DFT results

Compound; Symmetry; Case; Method; Remark; Donor transition level of the dopant below the conduction-band minimum [eV]; Ionization energy of the deepest defect level, measured from the nearer band edge [eV]
Cd4Se3S; I-42m; Br on Se's site; a hydrogen-like model (on r²SCAN's band mass); a hydrogen-like estimate; 0.02; 0.02
arsenic trioxide; Pccn, no. 56; point defect F_O; r²SCAN+rVV10, against HSE06's band edges; -; 1.45; 1.45